DFT results

GaAl₂N₃ (gallium aluminum nitride) (No. 164) | DFT-PBE | lattice constant a: 2.925 Å | lattice constant c: 14.36 Å
GaAlB₃N₅ (No. 160) | DFT-PBEsol | lattice constant a: 2.800 Å | lattice constant c: 34.57 Å
Pt3TeSe5 (P3m1), Cl substituting for Se (site 4 of 5), 20% Cl | r2SCAN+D3(BJ) | lattice constant a: 3.795 Å | lattice constant c: 15.50 Å | mean distance from the doped site to its 3 nearest neighbours: 2.619 Å | change in volume per atom: 0.231 %
Si₃GeO₈ (No. 5) | DFT (r2SCAN) | lattice constant a: 7.053 Å | lattice constant b: 7.044 Å | lattice constant c: 6.922 Å
B1 TaC, oxygen on the carbon site, 1 of 16 replaced | DFT-PBEsol | lattice constant a: 4.445 Å | mean distance from the doped site to its 6 nearest neighbours: 2.364 Å | change in volume per atom: 0.380 %
Sn₃Ge₅ (tin germanide) (No. 6), antimony on the tin site (site 6 of 6), 8.33% Sb substitution | DFT (r2SCAN) | lattice constant a: 6.034 Å | lattice constant b: 4.272 Å | lattice constant c: 17.09 Å | mean distance from the doped site to its 4 nearest neighbours: 2.733 Å | change in volume per atom: 0.929 %
Zn₄S₃Se (No. 38) | DFT-PBE | lattice constant a: 3.903 Å | lattice constant b: 7.807 Å | lattice constant c: 11.03 Å | density: 4.313 g/cm³ | mean distance to the nearest neighbour: 2.372 Å | mean distance from Zn to its 4 nearest neighbours: 2.390 Å
PtPdSe4 (P2/m) | rVV10 | lattice constant a: 5.041 Å | lattice constant b: 3.829 Å | lattice constant c: 6.648 Å
PtCoOSe (R3m) | DFT-PBEsol | lattice constant a: 3.067 Å | lattice constant c: 19.84 Å | density: 10.76 g/cm³ | mean distance to the nearest neighbour: 2.047 Å | shortest distance between two atoms: 1.977 Å
Cd₂SSe (No. 156) | DFT-PBE | lattice constant a: 4.287 Å | lattice constant c: 6.999 Å | density: 5.007 g/cm³ | mean distance to the nearest neighbour: 2.597 Å | mean distance from Se to its 4 nearest neighbours: 2.663 Å
Co2Al3 (C2/m) | DFT-PBEsol | lattice constant a: 8.588 Å | lattice constant b: 2.737 Å | lattice constant c: 6.474 Å | density: 5.033 g/cm³ | mean distance to the nearest neighbour: 2.382 Å | β of the conventional cell: 120.4 °
Cu-Ag-In-Sn compound CuAgInSn (No. 156) | DFT-PBEsol | lattice constant a: 4.270 Å | lattice constant c: 5.254 Å | density: 8.106 g/cm³ | mean distance to the nearest neighbour: 2.609 Å | shortest distance between two atoms: 2.581 Å
WMo2ReS8, sheet | DFT-PBE | lattice constant a: 3.236 Å | lattice constant b: 11.06 Å | height between the outermost atoms: 3.116 Å
TiTa₂NbC₄ (titanium tantalum niobium carbide) (No. 10), hafnium on the tantalum site (site 2 of 2), 25% Hf substitution | DFT-PBE | lattice constant a: 5.465 Å | lattice constant b: 3.161 Å | lattice constant c: 5.478 Å | mean distance from the doped site to its 6 nearest neighbours: 2.255 Å | change in volume per atom: 1.386 %
Pt₃PdSi₄ (platinum palladium silicide) (No. 6), arsenic on the silicon site (site 1 of 4), 12.5% As substitution | DFT-PBE | lattice constant a: 5.686 Å | lattice constant b: 3.630 Å | lattice constant c: 6.058 Å | mean distance from the doped site to its 8 nearest neighbours: 2.710 Å | change in volume per atom: 2.180 %
SbTe (No. 164), bismuth on the antimony site (site 3 of 3), 16.7% Bi substitution | PBE+D3(BJ) | lattice constant a: 4.317 Å | mean distance from the doped site to its 3 nearest neighbours: 2.989 Å | change in volume per atom: 1.271 %